HfN (#225), on the lattice of NbN
functional: GGA-PBEsol
density of states within about 0.2 eV of the Fermi level: 0.273 states/eV per atom
mean Fermi velocity: 11.83 10⁵ m/s

WPbSe$_{4}$ (#10), on the lattice of SnWSe4
functional: rev-vdW-DF2
density of states within about 0.2 eV of the Fermi level: 0.346 states/eV per atom

Pt2Mo-type VNi2 (Immm), +0.75% biaxial strain in the (010) plane
functional: GGA-PBEsol
density of states within about 0.2 eV of the Fermi level: 0.864 states/eV per atom
mean Fermi velocity: 3.416 10⁵ m/s
energy relative to the unstrained cell: 0.781 meV/atom
mean in-plane stress, positive in tension: 1.517 GPa

Hf$_{2}$ZrC$_{3}$ (#164)
functional: GGA-PBEsol
density of states within about 0.2 eV of the Fermi level: 0.144 states/eV per atom
Drude plasma energy (mean over directions): 3.388 eV
Drude plasma energy (in the basal plane): 3.377 eV
Drude plasma energy (along c): 3.410 eV
resistivity times mean free path, ρλ (mean over directions): 28.90 10⁻¹⁶ Ω m²
resistivity times mean free path, ρλ (in the basal plane): 29.15 10⁻¹⁶ Ω m²

GeSb$_{2}$S$_{4}$, freestanding sheet, on the lattice of GeSb2Se4
functional: PBE+D2
remark: doubtful
density of states within about 0.2 eV of the Fermi level: 0.127 states/eV per atom

TiPbN$_{2}$ (#166), at 4 GPa
functional: GGA-PBE
density of states within about 0.2 eV of the Fermi level: 0.150 states/eV per atom
mean Fermi velocity: 2.998 10⁵ m/s

InBPAs (#160)
functional: GGA-PBEsol
density of states within about 0.2 eV of the Fermi level: 0.297 states/eV per atom
mean Fermi velocity: 7.341 10⁵ m/s

Al$_{5}$CuRu$_{4}$ (#187)
functional: LDA
density of states within about 0.2 eV of the Fermi level: 0.490 states/eV per atom

NbFeSr$_{2}$O$_{6}$ (#123)
functional: r²SCAN
density of states within about 0.2 eV of the Fermi level: 0.131 states/eV per atom
largest spin moment on one atom: 4.017 μB

Mo$_{2}$W$_{3}$Nb (#38), +2.25% uniaxial strain along [010]
functional: WC
remark: doubtful: the k-mesh, or the interpolation on it, may be too coarse
density of states within about 0.2 eV of the Fermi level: 0.452 states/eV per atom

Ag$_{3}$Ir (#65), at 4 GPa
functional: LAK
density of states within about 0.2 eV of the Fermi level: 0.560 states/eV per atom
mean Fermi velocity: 5.694 10⁵ m/s

Pt$_{3}$ZrSi$_{2}$Ge$_{2}$ (#6)
functional: r²SCAN
density of states within about 0.2 eV of the Fermi level: 0.444 states/eV per atom